* (101) surface of α-cristobalite SiO2 with a single-silanol density of 4.9 nm⁻², Si atom (in C7H9O2Si; bonded to 2 O and C, and to O of the surface) of the adsorbed product of the step O-SiPh(OMe)2* + H2O → O-SiPh(OH)(OMe)* + MeOH (earlier: SiPh(OMe)3 binds at O-H and loses OMe as MeOH), adsorbed at a surface density of 0.61 × 10¹⁴ per cm²: HSE06 ΔSCF on r2SCAN+rVV10 geometries (remark: not checked against measurements; the product may have lower forms) core-level Si 2p3/2 binding-energy shift (relative to Si bonded to 3 O and C in gaseous SiPh(OMe)3) 0.59 eV